Cd1 F6 Pt1 in R-3; r²SCAN; average phonon frequency of the Cd atoms: 129 cm-1; average phonon frequency of the Pt atoms: 195 cm-1; average phonon frequency of the F atoms: 324 cm-1
Heusler Rh2CuSn in Fm-3m; PBEsol + SOC; phonon energy ħω below which 50% of the resistivity ρ(77 K) arises: 13 meV
YSc2N3 in P-3m1; r²SCAN; distance to the convex hull: 54 meV/atom; E_coh: 6.48 eV/atom; mass per unit volume: 4.91 g/cm3
InGa3N4 in Cm; r²SCAN; vibrational frequency with the highest IR intensity: 502 cm-1; integrated IR intensity (strongest peak): 2160 km/mol; ΣI_IR: 7436 km/mol; highest infrared-active longitudinal optical mode frequency: 715 cm-1